[HSE12s] Au8V(001) (space group I4/mmm), film thickness 8.0 Å (remark: not the ground state): work function = 4.55 eV
[DFT-PBEsol] Pd5Se(010) (space group C2/m), film thickness 8.7 Å: work function = 5.05 eV
[DFT-PBEsol] Au2CuSn3 (space group C2/m), (100) surface, 13.0 Å film: work function = 4.62 eV
[DFT-HSE06] LuHCl, neutral H vacancy (VH) in a sheet, 24 atoms per supercell (remark: doubtful): work function = 3.68 eV
[DFT (LDA)] Co3Fe2, (0001) film, ≈10-Å-thick layer, film plane {111} in the underlying cubic frame, outermost Fe exchanged for Ru (remark: doubtful): work function = 5.56 eV
[r²SCAN+SOC] Al3Rh2Nb(110) (space group P4/mmm), film thickness 4.2 Å (remark: doubtful: the k-mesh, or the interpolation on it, may be too coarse): work function = 4.46 eV
[DFT-PBEsol] MoNb2Ti4, (001) film, t_film ≈ 12 Å, surface ∥ parent {11-20}_hex, V replacing the outermost Nb: work function = 4.10 eV
[DFT (LDA)] NiCaSb2(100) (space group P4/nmm), film thickness 10.8 Å: work function = 4.37 eV
[DFT-r2SCAN] Al2Ru(010) (space group Fddd), film thickness 6.0 Å: work function = 4.81 eV
[DFT-HSE06] cubic dizirconium carbide(001), film thickness 7.0 Å: work function = 3.50 eV
[DFT-PBEsol] Bi2Ca3NaH(100) (space group Immm), film thickness 11.5 Å: work function = 3.36 eV
[DFT-PBEsol] B4P2AsSb (space group Cm), (010) surface, 5.0 Å film: work function = 5.29 eV
[r²SCAN+SOC] ThBaSb2(11-20) (space group R-3m), film thickness 6.9 Å: work function = 3.34 eV
[MVS] InMg2SrGe(100) (space group I4mm), film thickness 9.1 Å (remark: doubtful): work function = 3.36 eV
[DFT-HSE06] InAg2Au6(001) (space group C2/m), film thickness 8.2 Å (remark: doubtful): work function = 4.91 eV
[DFT-r2SCAN] Y3N2(11-20) (space group R-3m), film thickness 6.9 Å: work function = 2.96 eV
[DFT-HSE06] CsCl-type AgLa(110), film thickness 8.0 Å: work function = 2.97 eV
[DFT-HSE06] AlInSr6(100) (space group I4/mmm), film thickness 11.4 Å: work function = 2.70 eV
[DFT-PBEsol] AgPdZrMg(110) (space group F-43m), film thickness 18.6 Å: work function = 3.94 eV
[DFT-PBEsol] Zn4La(110) (space group Cmcm), film thickness 15.9 Å: work function = 3.62 eV
[DFT-PBEsol] VTl2AgCl6, (10-10) film, slab thickness of about 12 Å, indexed in the ordered cell, Cl atoms nearest the surface replaced with I: work function = 4.96 eV
[MS1] CePtBi (space group F-43m), (110) surface, 9.6 Å film: work function = 3.27 eV
[WC] AlSb (space group Cm), (010) surface, 9.6 Å film: work function = 4.18 eV; vs observed: AlSb (zincblende, F-43m): work function = 4.86 eV
[HSEsol] SrBa, (10-10) film, ~11 Å thick, outermost Ba replaced by Ca: work function = 2.65 eV
[DFT-r2SCAN] Zn2PdTa(110) (space group P4/mmm), film thickness 10.1 Å: work function = 4.51 eV
[WC] AuPt2(0001) (space group P-3m1), film thickness 20.9 Å: work function = 6.12 eV
[DFT-r2SCAN] Zn2PdBa(001) (space group Cmcm), film thickness 3.8 Å: work function = 3.48 eV
[DFT-HSE06] Pd2Ca5(001) (space group C2/c), film thickness 3.8 Å: work function = 2.67 eV
[DFT-r2SCAN] AuPd8Fe2(110) (space group C2/m), film thickness 11.2 Å: work function = 4.57 eV
[DFT-HSE06] AgPd3(111) (space group Pm-3m), film thickness 4.5 Å: work function = 5.02 eV
[DFT-PBEsol] SnAu2In2(010) (space group P21/m), film thickness 7.1 Å: work function = 4.41 eV
[DFT-r2SCAN] Sc2Cu2Sn (space group Cmmm), (110) surface, 11.8 Å film: work function = 3.37 eV